When lacunar spinel V4AlS8 [F-43m, cubic] is calculated with HSE, the highest spin moment of any atom is 1.432 μB.
When Sc3RuIr2P3 [Amm2] (+1% biaxial strain in the (010) plane) is calculated with rVV10, the DOS within ~0.2 eV of EF is 0.510 states/eV per atom.